First-principles data

* WNbC2 in Pmm2, #25, +2% [100] uniaxial strain: r2SCAN largest W–ligand distance in the first coordination shell 2.245 Å, mean ε_trans -0.385 %
* WLaSr2O6 in C2/m, #12, -0.5% (001) biaxial strain: r2SCAN largest W–ligand distance in the first coordination shell 1.975 Å, strain perpendicular to the (001) plane 0.572 %
* W3MoSi2 in Fmm2, +2% uniaxial strain along [100]: r2SCAN largest W–ligand distance in the first coordination shell 3.161 Å, mean ε_trans -0.543 %
* AlWO4 in Cmmm, #65, +0.75% (001) biaxial strain: r2SCAN largest W–ligand distance in the first coordination shell 2.007 Å, strain perpendicular to the (001) plane -0.473 %
* Sn2WS6 in C2/m, #12, +2% [010] uniaxial strain: r2SCAN+rVV10 largest W–ligand distance in the first coordination shell 2.476 Å, mean ε_trans -0.353 %
* MoW5Nb in Fmm2, #42, +0.75% (001) biaxial strain: r2SCAN largest W–ligand distance in the first coordination shell 3.240 Å, strain perpendicular to the (001) plane -0.631 %
* W3TaSe8 in Pmm2, #25, -1.6% (010) biaxial strain: r2SCAN+D3(BJ) largest W–ligand distance in the first coordination shell 2.533 Å, strain perpendicular to the (010) plane 0.603 %
* Au3W in Pmmn, #59, -0.75% [010] uniaxial strain: r2SCAN largest W–ligand distance in the first coordination shell 2.985 Å, mean ε_trans 0.269 %
* W2O5 in C2/c, -2% biaxial strain in the (001) plane: r2SCAN largest W–ligand distance in the first coordination shell 2.099 Å, strain perpendicular to the (001) plane 2.329 %
* MoW3O12 in Pmmm, #47, +0.8% (010) biaxial strain: r2SCAN largest W–ligand distance in the first coordination shell 1.917 Å, strain perpendicular to the (010) plane -0.616 %
* Ta6NbWC4N4 in Fmm2, +2% uniaxial strain along [010]: r2SCAN largest W–ligand distance in the first coordination shell 2.244 Å, mean ε_trans -0.457 %
* Nb3WS7Te in Pm, #6, -1.2% (001) biaxial strain: r2SCAN+rVV10 largest W–ligand distance in the first coordination shell 2.416 Å, strain perpendicular to the (001) plane 0.335 %
* W3VO8 in Immm, #71: r2SCAN largest W–ligand distance in the first coordination shell 2.091 Å
* W5Te8 in C2/m, #12, -1.5% [001] uniaxial strain: r2SCAN largest W–ligand distance in the first coordination shell 3.045 Å, mean ε_trans 0.341 %
* V3WO8 in Cmmm, #65, -2% (001) biaxial strain: r2SCAN largest W–ligand distance in the first coordination shell 1.927 Å, strain perpendicular to the (001) plane 1.692 %